Computed values

- Ni (space group Fm3̄m, cubic): r²SCAN net magnetic moment μ 0.75 μ_B/atom; vs measured: saturation moment per atom = 0.6 μB (bulk)
- hexagonal HoMnO₃ (space group P6₃cm, hexagonal): AM05 (remark: in its own antiferromagnetic order; 4f moments left out) net magnetic moment μ 0.00 μ_B/atom
- NiSO₄ (space group Cmcm, orthorhombic): vdW-DF3-opt2 (remark: in its own antiferromagnetic order) net magnetic moment μ 0.00 μ_B/atom
- cubic NbC: revPBE+D3 net magnetic moment μ 0.00 μ_B/atom
- V5Si3 (space group I4/mcm): BLYP net magnetic moment μ 0.00 μ_B/atom
- Ru2MnGe (space group Fm-3m): r²SCAN0 (remark: in its own antiferromagnetic order) net magnetic moment μ 0.00 μ_B/atom
- C15 ScCo₂: revPBE+D3 net magnetic moment μ 0.54 μ_B/atom
- FeAl (space group Pm3̄m, cubic): PBE net magnetic moment μ 0.35 μ_B/atom
- thiospinel CuV₂S₄: OFR2 (remark: in its own antiferromagnetic order) net magnetic moment μ 0.00 μ_B/atom
- tetragonal CeC₂: r²SCAN0 (remark: in its own antiferromagnetic order) net magnetic moment μ 0.00 μ_B/atom
- body-centered cubic Nb: vdW-DF2 net magnetic moment μ 0.00 μ_B/atom
- TmNi₂B₂C (space group I4/mmm, tetragonal): optB88-vdW (remark: 4f moments left out) net magnetic moment μ 0.00 μ_B/atom
- Zr₃Al (space group Pm3̄m, cubic): PBE net magnetic moment μ 0.00 μ_B/atom
- monoclinic WO₂: LAK (remark: in its own antiferromagnetic order) net magnetic moment μ 0.00 μ_B/atom
- CuFeSe₂ (space group P4̄2m, tetragonal): HSEsol (remark: in its own antiferromagnetic order) net magnetic moment μ 0.00 μ_B/atom
- CrP₄ (space group C2/c, monoclinic): OFR2 net magnetic moment μ 0.00 μ_B/atom